crystal  symmetry  case  functional  remark  result
SnZrSe2Te2  Cm  -  rev-vdW-DF2  -  density of states within about 0.2 eV of the Fermi level 0.307 states/eV per atom
Ti₅In  Cmmm  +1.5% uniaxial strain along [010], other dimensions held  mBEEF  -  density of states within about 0.2 eV of the Fermi level 1.329 states/eV per atom
Mn₅Fe₂Pt₃  P4/mmm  on the lattice of Mn5Fe2Ni3  OFR2  -  density of states within about 0.2 eV of the Fermi level 0.864 states/eV per atom; spin polarisation near the Fermi level 8.94 %; largest spin moment on one atom 3.631 μB
TaPt₂S₄Te₂  C2/m  +3% biaxial strain in the (001) plane  DFT-PBEsol  -  density of states within about 0.2 eV of the Fermi level 0.530 states/eV per atom; energy relative to the unstrained cell 15.62 meV/atom; mean in-plane stress, positive in tension 3.841 GPa
MnFe₂Pt₂Pd₅  P4mm  -2.4% biaxial strain in the (001) plane  DFT-PBEsol  doubtful  density of states within about 0.2 eV of the Fermi level 1.028 states/eV per atom; spin polarisation near the Fermi level -22.00 %; energy relative to the unstrained cell 13.58 meV/atom
rutile-type TaO₂  -  +2.25% uniaxial strain along [100]  DFT-HSE06  -  density of states within about 0.2 eV of the Fermi level 0.190 states/eV per atom
Y2RuZnC  P4/mmm  -  DFT-HSE06  -  density of states within about 0.2 eV of the Fermi level 0.225 states/eV per atom; shear modulus (Hill average) 69.24 GPa; Young's modulus (Hill average) 173.6 GPa; elastic constant C11 229.7 GPa; elastic constant C12 23.22 GPa; elastic constant C13 46.02 GPa
HfVS₂Se₂  P3̄m1  on the lattice of HfTaS2Se2  r²SCAN+rVV10  -  density of states within about 0.2 eV of the Fermi level 0.283 states/eV per atom; spin polarisation near the Fermi level 84.71 %; elastic constant C11 85.18 GPa; elastic constant C12 60.63 GPa; elastic constant C13 5.45 GPa; elastic constant C33 27.96 GPa
Ag₃Cu₂NiIn₂  R3m  at 20 GPa  DFT-PBEsol  -  density of states within about 0.2 eV of the Fermi level 0.278 states/eV per atom
LaLi₃Al₂  P6/mmm  -0.5% uniaxial strain along [11-20]  DFT (LDA)  doubtful: the cells may differ in a second way, such as a distortion that only some of them made, so their differences needn't come from the stated change  density of states within about 0.2 eV of the Fermi level 0.857 states/eV per atom
ScPt₂Zn  Fm3̄m  -  DFT-PBEsol  -  density of states within about 0.2 eV of the Fermi level 0.540 states/eV per atom; mean Fermi velocity 6.584 10⁵ m/s
SrLa4Mg  P4/mmm  -  DFT-r2SCAN  -  density of states within about 0.2 eV of the Fermi level 1.272 states/eV per atom; shear modulus (Hill average) 12.23 GPa; Young's modulus (Hill average) 31.09 GPa; elastic constant C11 40.51 GPa; elastic constant C12 6.80 GPa; elastic constant C13 19.56 GPa